[HSE] MgSc₂N (space group P6₃/mmc), (112̄0)-oriented surface, 8.0 Å film (remark: doubtful: it includes the strain energy of another functional's geometry): surface energy = 1.34 J/m2
[GGA-PBEsol] CoPdP (space group P4/nmm), (100) surface, 5.3 Å film: surface energy = 1.93 J/m2
[r2SCAN+SOC] PtAg3 (space group I4/mmm), (100) surface, 4.0 Å film: surface energy = 1.24 J/m2
[HSE] Au₄AgSn (space group C2/m), (100)-oriented surface, 9.6 Å film (remark: doubtful: it includes the strain energy of another functional's geometry): surface energy = 0.65 J/m2
[r²SCAN] Fe₅Al₆ (space group Immm), (001)-oriented surface, 5.9 Å film (remark: doubtful: it includes the strain energy of another functional's geometry): surface energy = 1.80 J/m2
[EAM (force field)] Ta5Mo (space group C2/m), (100) surface, 19.6 Å film: surface energy = 2.51 J/m2
[optPBE-vdW] CoNi₃ (space group P4/mmm), (110)-oriented surface, 6.9 Å film (remark: doubtful: it includes the strain energy of another functional's geometry): surface energy = 2.39 J/m2
[SOGGA] Cr₂O₃ (space group Immm), (010)-oriented surface, 7.7 Å film (remark: not the ground state): surface energy = 1.15 J/m2
[r²SCAN] PtNi₂Ag₃O₆ (space group C2/m), (010)-oriented surface, 4.5 Å film: surface energy = 1.05 J/m2
[r2SCAN+SOC] BaRuIrAs₂ (space group I4̄m2), (100)-oriented surface, 8.2 Å film (remark: doubtful: it includes the strain energy of another functional's geometry): surface energy = 1.15 J/m2
[r2SCAN+SOC] Rh₅Cu (space group P4/mmm), (110)-oriented surface, 7.6 Å film (remark: doubtful: it includes the strain energy of another functional's geometry): surface energy = 2.54 J/m2
[DFT-LDA] Ti2Pd2AlSb (space group I-42d), (110) surface, 8.5 Å film (remark: doubtful: it includes the strain energy of another functional's geometry): surface energy = 1.95 J/m2
[HSE] Ti2Rh (space group Cmcm), (001) surface, 4.3 Å film (remark: doubtful: it includes the strain energy of another functional's geometry): surface energy = 2.00 J/m2
[PET-MAD-S 1.6 (machine-learned potential)] NaPoSe2 (space group I41/amd), (101) surface, 10.7 Å film: surface energy = 0.27 J/m2
[GGA-PBEsol] TaNb₈ (space group I4/mmm), (100)-oriented surface, 4.9 Å film: surface energy = 2.48 J/m2
[r2SCAN+rVV10] Pd3Ni3Ge2Si (space group P-62m), (10-10) surface, 16.1 Å film (remark: doubtful: it includes the strain energy of another functional's geometry): surface energy = 1.88 J/m2